Simulation summary

| Crystal | Symmetry | Case | observed | Theory | Remark | Specific surface energy [J m⁻²] |
|---|---|---|---|---|---|---|
| AgBi5Nb4O18 | Cm | (15-1) slab | - | r²SCAN+rVV10 | - | 1.08 |
| HfMoP | P-62m | (11-20) surface | - | DFT-r2SCAN | - | 2.62 |
| ilmenite potassium metaantimonate | - | (0001) slab | - | r²SCAN+rVV10 | - | 0.38 |
| high-temperature lanthanum orthoborate | - | (001) slab | - | DFT-r2SCAN | - | 0.67 |
| Ru5ZnSi4 | R-3m | (10-17) slab | - | DFT-r2SCAN | - | 2.20 |
| Nb6Sn5 | Immm | (013) slab | - | DFT-r2SCAN | - | 1.48 |
| V8Co | R-3 | (3-1-21) slab | - | DFT-r2SCAN | - | 2.75 |
| hexagonal dilithium peroxide | - | (20-21) slab | - | r²SCAN+rVV10 | may be polar | 1.11 |
| FeSbTe | P2_1/c | (11-1) slab | - | DFT-r2SCAN | - | 0.73 |
| Sn5S6 | C2/m | (001) slab | - | DFT-r2SCAN | - | 0.16 |
| alpha-trisilicon tetranitride | - | (11-20) slab | Si3N4 (phase not stated): mean surface energy = 1.8 J/m² (clean powder) | r²SCAN+rVV10 | may be polar | 2.90 |
| MgNi3H6 | R3 | (11-20) slab, spin-paired calculation | - | DFT-r2SCAN | - | 0.75 |
| MnGaGe | P4/nmm | (111) slab | - | DFT-r2SCAN | - | 0.93 |
| half-Heusler ScPdBi | - | (100) slab | - | DFT-r2SCAN | may be polar | 1.19 |
| CdS2O3·2H2O | P2_1/c | (101) slab | - | r²SCAN+rVV10 | - | 0.33 |
| KLi2YI6 | R3 | (0001) slab | - | r²SCAN+rVV10 | - | 0.12 |